Computed values

PBEsol+DMFT run on Ti3In (P4/mmm, tetragonal) finished: computed Eg = 0.00 eV
DFT-HSE06 run on In4GaP5 (I-4), -4.5% uniaxial strain along [100], other dimensions held finished: computed minimum vertical band gap = 1.674 eV, E(ε) − E(0) = 18.75 meV/atom, σ (uniaxial, tension positive) = -5.548 GPa; vs experiment: unstrained Ga0.2In0.8P (alloy, F-43m): band gap = 1.54 eV (single crystal, 300 K, direct, absorption)
DFT-r2SCAN run on LiScAuAl (F-43m, cubic) finished: reciprocal of the direction-averaged inverse hole effective mass = 0.393 m0
DFT-r2SCAN run on Rb2Na4Ag2S3O (Pm, monoclinic) finished: mass density = 3.093 g/cc, cell angle beta (conventional cell) = 91.83 °, mean separation ⟨d⟩ between sulfur and its 4 closest neighbors = 2.606 Å
optB88-vdW run on LiHg2TlSe2S2 (C2) finished: B0 = 37 GPa
DFT-r2SCAN run on MgGaPd2 (Fm-3m, cubic) finished: formation energy from the elements = -0.71 eV/atom
DFT-PBEsol run on K3AlGa2O6 (C2/m) (remark: doubtful) finished: reciprocal of the direction-averaged inverse hole effective mass = 1.632 m0
DFT-HSE06 run on chalcopyrite copper aluminum diselenide, under uniaxial strain of +2.25% in the [110] direction finished: minimum optical phonon frequency ω_min at the Γ point (imaginary modes negative) = 61.54 1/cm